Simulation summary

Ta at the Mo/β-Si3N4 coincidence phase boundary, (110) plane of Mo against (0001) plane of β-Si3N4, substituting on the most open Mo site, one solute atom per 1.05 nm², matched at 15:2 surface cells, rotated by 19.5°, Si3N4 strained by 3.6% and 1.5%; r²SCAN (remark: not checked against measurements; an idealized interface, with no sites tried inside the Si3N4); E_seg vs. substitutional solute in bulk Mo (E_seg < 0: segregation favored): -0.19 eV